formula & space group & functional & bulk modulus B0 [GPa] \\
\hline
CoAlRuCu & I4/mmm & PET-OMat-S (machine-learned potential) & 156 \\
YTiIr₂Al & No. 119 & DFT (PBEsol) & 155 \\
ordered InAs₀.₆Sb₀.₄ & No. 160 & DFT (PBEsol) & 49 \\
AgAl7 & P4/mmm & DFT (PBEsol) & 87 \\